DFT results

Ag2Au (P-3m1, no. 164), (10-11) facet, slab thickness = 7.2 Å
functional: DFT-PBE
mean distance to the nearest neighbour: 2.906 Å
distance between the film's outermost nuclei: 4.873 Å
shortest distance between two atoms: 2.892 Å

β-NaFeO2-type GaLiS2, (100) facet, slab thickness = 16.4 Å
functional: DFT-PBEsol
mean distance to the nearest neighbour: 2.287 Å
distance between the film's outermost nuclei: 14.73 Å
shortest distance between two atoms: 2.196 Å

Bi2Sb2Se3Te3 (Cm, no. 8), freestanding sheet, 1-layer
functional: PBE+D3(BJ)
mean distance to the nearest neighbour: 2.905 Å
height between the outermost atoms: 7.448 Å
lattice constant a: 4.182 Å
lattice constant b: 7.240 Å

GeSe2Sn (R3m, no. 160), (11-20) facet, slab thickness = 8.2 Å
functional: DFT-PBE
mean distance to the nearest neighbour: 2.651 Å
distance between the film's outermost nuclei: 6.286 Å
shortest distance between two atoms: 2.568 Å

BiSbSe3 (Cm, no. 8), freestanding sheet, 1-layer
functional: PBE+D3(BJ)
mean distance to the nearest neighbour: 2.698 Å
height between the outermost atoms: 7.013 Å
lattice constant a: 3.970 Å
lattice constant b: 14.49 Å

Al4TaTi (P2/m, no. 10), (100) facet, slab thickness = 18.1 Å
functional: DFT (LDA)
mean distance to the nearest neighbour: 2.682 Å
distance between the film's outermost nuclei: 16.39 Å
shortest distance between two atoms: 2.630 Å

1T-NiTe2 (P-3m1), (10-10) surface, 10.0 Å film
functional: DFT-PBE
mean distance to the nearest neighbour: 2.537 Å
distance between the film's outermost nuclei: 8.723 Å
shortest distance between two atoms: 2.533 Å

Pt2STe (P21/m, no. 11), (010) facet, slab thickness = 5.7 Å
functional: DFT-PBEsol
mean distance to the nearest neighbour: 2.373 Å
distance between the film's outermost nuclei: 4.440 Å
shortest distance between two atoms: 2.251 Å